Computed values

vdW-DF3-opt2 gives ZnTe (space group F-43m) a longitudinal speed of sound of 3.71 km/s, a transverse speed of sound of 2.01 km/s and a Debye temperature of 216 K. Experiment gives ZnTe (F-43m) a longitudinal speed of sound of 3.8 km/s (298 K) and a Debye temperature of 225 K (cubic, single crystal).
vdW-DF2 predicts that L12-ordered Pt3Co has a lattice constant a of 4.022 Å. When it is measured, a = 3.831 Å (ordered Cu3Au type).